Calculated properties

compound & symmetry & system & method & result \\
\hline
Cd$_{3}$ZnSe$_{2}$Te$_{2}$ & Cm, No. 8 & uniaxial strain ε = -1% along [001] & DFT (r2SCAN) & maximum first-shell bond length around cadmium 2.824 angstrom; average lateral strain 0.344 % \\
Cd$_{5}$HgS$_{6}$ & Cm, No. 8 & +1% isotropic strain within the (001) plane & DFT (PBEsol) & maximum first-shell bond length around cadmium 2.539 angstrom; strain component in the direction normal to (001) -0.924 % \\
ordered Cd$_{0.75}$Zn$_{0.25}$Se & Cm, No. 8 & -2% isotropic strain within the (010) plane & DFT (PBEsol) & maximum first-shell bond length around cadmium 2.634 angstrom; strain component in the direction normal to (010) 2.318 % \\
PbCdTe2 & C2/m & -1.5% biaxial strain in the (001) plane & DFT (PBE) & maximum first-shell bond length around cadmium 3.163 angstrom; strain component in the direction normal to (001) 1.386 % \\
NbCd & Pmma, No. 51 & +1% isotropic strain within the (001) plane & DFT (r2SCAN) & maximum first-shell bond length around cadmium 3.144 angstrom; strain component in the direction normal to (001) -0.781 % \\
CdInGaO$_{4}$ & Imma, No. 74 & -0.75% isotropic strain within the (100) plane & DFT (PBE) & maximum first-shell bond length around cadmium 2.214 angstrom; strain component in the direction normal to (100) 0.741 % \\
CdZnSn$_{4}$O$_{10}$ & Amm2, No. 38 & +2% isotropic strain within the (010) plane & DFT (r2SCAN) & maximum first-shell bond length around cadmium 2.500 angstrom; strain component in the direction normal to (010) -1.939 % \\
ordered Cd$_{0.5}$Zn$_{0.5}$Te & Cm, No. 8 & +1.5% isotropic strain within the (001) plane & DFT (r2SCAN) & maximum first-shell bond length around cadmium 2.845 angstrom; strain component in the direction normal to (001) -1.474 % \\